DFT results

1. Hf4 Pd3 Rh1 in Pm: PBEsol N(E) within ~0.4 eV of EF 0.764 states/eV per atom
2. Ca2 Co1 N2 Ni1 in Pmmm, substitutional iron on the cobalt site (Fe(Co)), substitution level 1/4: SevenNet-l3i5 (machine-learned potential) substitution energy 0.22 eV
3. Au1 Sb1 Sn3 in P2_1/c, (010) slab, 8.9 Å slab: PBEsol N(E) within ~0.2 eV of EF 0.388 states/eV per atom
4. Fe4 Ga1 Ti5 in P4/mmm, neutral iron antisite on the titanium site (Fe(Ti)) (site 3 of 3), 40 atoms/cell: MS-B86bl N(E) within ~0.4 eV of EF 0.478 states/eV per atom, spin polarization near the Fermi level 6.40 %, total magnetization of the cell 3.299 Bohr magnetons, highest spin magnetic moment among all atomic sites 2.588 Bohr magnetons
5. Pt2 Se3 Te1 in Pm, neutral platinum vacancy (V(Pt)) (next to 4 Se and 2 Te), 24 atoms/cell: r2SCAN+D3(BJ) (remark: doubtful: the cell, or its vacuum, may be too small for this result) mean radial displacement of the defect's first coordination shell (positive outward) -0.057 Å, maximum host-atom displacement Δr_max 0.527 Å
6. KMgCl3 in P4/mbm, neutral Cl vacancy (4-fold site), 40-atom cell: r²SCAN maximum host-atom displacement Δr_max 0.108 Å
7. B1 Ga4 In1 P6 in P1, substitutional cadmium on the gallium site (Cd(Ga)) (site 1 of 4), substitution level 1/8: LDA theoretical largest energy gap near the Fermi level 0.377 eV, theoretical gap between the highest occupied and lowest unoccupied levels 0.000 eV
8. Ni1 Rh2 Sn1 in Fm-3m, (110) slab, 4.3 Å slab: HSE12 theoretical band gap 0.00 eV
9. B1 In1 Ni1 Rh2 in P4/mmm: PBEsol (remark: doubtful: the average over energy may be far from the value at the Fermi level itself, and can even change the other way) N(E) within ~0.4 eV of EF 0.391 states/eV per atom
10. Ga1 N5 Sc4 in Immm, (001) slab, 7.8 Å slab: PBEsol surface formation energy 3.13 J/m²
11. Al2 Lu5 Ru4 Sc1 in I4/mmm: PET-OMAD-S (machine-learned potential) formation energy from the elements -0.45 eV atom⁻¹
12. Fe1 Ir1 Pt6 in I4/mmm, (100) slab, 7.7 Å slab: HSE06 N(E) within ~0.2 eV of EF 0.520 states/eV per atom, spin polarization near the Fermi level -24.60 %, highest spin magnetic moment among all atomic sites 3.805 Bohr magnetons
13. Ge1 Mn9 Si2 in P-3m1: r²SCAN bulk modulus 68 GPa
14. Au1 In1 Se3 Sn1 in Cmcm: r²SCAN (remark: doubtful) electron effective mass m* 0.27 mₑ
15. Zr8Al2C3N3 in P-3m1, neutral N vacancy (site 1 of 2), 48-atom cell: r²SCAN mean radial displacement of the defect's first coordination shell (positive outward) 0.056 Å, maximum host-atom displacement Δr_max 0.068 Å
16. Ca2CdI6 in P-31m, sheet, 2 layers: rVV10 E_vac − E_VBM 6.66 eV